DFT results

Compound, Theory, Interface distance d_int [Å]
Au(111)–Al-ended LiAlO₂(101) interface, r2SCAN+rVV10, 1.82
Ag(111)–tetragonal zirconia-type HfO₂(101) interface, r2SCAN+rVV10, 2.44
Fe(110) on Li2O(111) (antifluorite structure), r2SCAN+rVV10, 2.48
Ir(111)–β-gallia-type Ga₂O₃(100) interface, r2SCAN+rVV10, 2.33